Simulation summary

At the rev-vdW-DF2//r²SCAN+rVV10 level, the etch step (*Ge)Ge(OH)3 + HF(g) → *GeH + GeF(OH)3(g) (HF breaking the last Ge-Ge back bond; once the site has reacted with 2 H2O) on H-terminated Ge(100)-(2×1) (one H per dimer atom) (1.28 nm² cell) (remark: r2SCAN+rVV10 missed its lab check on barriers; may include the relief of strain in an etched pit) shows a reverse barrier from the adsorbed products of 1.56 eV.
According to rev-vdW-DF2//r²SCAN+rVV10, the reaction Sb(CH3)3(g) → Sb(CH3)2* + CH3* (dissociative adsorption) at two atoms of one trimer (bare As and bare As) on clean GaAs(111)B-2×2 (1.66 nm² cell) (remark: r2SCAN+rVV10 missed its lab check on barriers; a lower path may exist; other bonds change too) has a reverse reaction barrier of 1.32 eV.